First-principles data

- α-Al2O3 (R-3c), C-C pair (C_Al–C_O), charge 0, spin 1/2, about C1 symmetry, nucleus: C with 1 C at 1.34 Å and 3 Al at 2.06 to 2.23 Å, part of the defect and with the most spin: DD-PBE0 on HSE06 geometries A_iso(¹³C) 48.9 MHz, anisotropic ¹³C HFC A_aniso (A∥ = A_iso + 2A_aniso) 68.0 MHz, net spin within the atom's Voronoi cell 0.707 electrons
- C (Fd-3m), substitutional Cr dopant (Cr_C), charge -1, spin 1/2, about D2d symmetry, nucleus: C with 3 C at 1.50 Å and 1 Cr at 1.78 Å, 1.78 Å from the atom with the most spin, mean of 4 alike: DFT-HSE06 A_iso(¹³C) -17.5 MHz, anisotropic ¹³C HFC A_aniso (A∥ = A_iso + 2A_aniso) 0.55 MHz, net spin within the atom's Voronoi cell -0.007 electrons, atomic s spin population ρ_s (PAW sphere) -0.003 electrons, p-orbital spin population in the atom's PAW sphere -0.019 electrons
- 4H-SiC, Au atom occupying a Si lattice site (Au_Si), 4H polytype, charge -1, spin 1, on the hexagonal site of Si, about Cs symmetry, nucleus: C with 3 Si at 1.82 to 1.85 Å and 1 Au at 2.13 Å, 2.13 Å from the atom with the most spin: r2SCAN on HSE06 geometries (remark: the ground state is unsure; in a test radical the isotropic part was over 25% off the all-electron value) A_iso(¹³C) 25.9 MHz, anisotropic ¹³C HFC A_aniso (A∥ = A_iso + 2A_aniso) 13.7 MHz